Computed values

* amorphous phase of As2Se3, reaction Se-Se + H2 → Se-H + H-Se of one molecule with one Se-Se bond, representative 2.36 Å Se–Se bond, attacked Se with 1 Se + 1 As neighbours, leaving Se with 1 Se + 1 As at 108° to the bond: transition-state theory on r²SCAN+rVV10 (remark: not checked against measurements; a learned potential made the glass; other bonds change too; no tunnelling or back reaction) log₁₀(k0/s⁻¹) at 25 °C, with the zero-point term absorbed into the prefactor k0 12.5, log10 of the reaction rate constant k in s⁻¹ at 400 °C, starting from the molecular precursor state beside the bond 5.1, log10(r/s⁻¹) for the per-bond rate r at 400 °C and an equilibrium gas pressure of 1 bar -5.0, log₁₀(k0/s⁻¹) at 400 °C, with the zero-point term absorbed into the prefactor k0 12.2, log10 of the reaction rate constant k in s⁻¹ at 900 °C, starting from the molecular precursor state beside the bond 7.9, log10(r/s⁻¹) for the per-bond rate r at 900 °C and an equilibrium gas pressure of 1 bar 0.0
* Cl substituting for Cu at the coincidence interface of Al-terminated θ-CuAl2(001) with Ta-terminated WC-type TaN(0001), one solute atom per 1.08 nm², matched at 3:15 surface cells, rotated by 15°, TaN strained by 0.1% and -3.7%: RPBE (remark: not checked against measurements; an idealized interface, with no sites tried inside the TaN; the solute relaxes over 1 Å off that site) segregation energy from its most stable form, off the lattice sites beside an empty Cu site, in bulk CuAl2 (negative if bound) (most stable site) -1.59 eV
* N on O's site near the interface of SiO2 on Si(001), 1.3 Å into the amorphous SiO2 from interface 2, at a site bonded to 2 Si: HISS (remark: one site in one model; shallow levels aren't counted; includes a wider rearrangement of the stack) preferred charge state for a Fermi level at the Si valence-band edge 0.00 e, equilibrium charge state at EF = EC in Si -1 e
* nitrogen substituting for oxygen in amorphous gallium zinc oxide with Ga:Zn = 1:5, averaged over 5 sites, 4 Zn in the first shell of the replaced O: DFT-HSE06 (remark: a learned potential made the glass; not checked against measurements, and a related check on crystals missed; a single hole may be bound too weakly) effective U of the defect 0.21 eV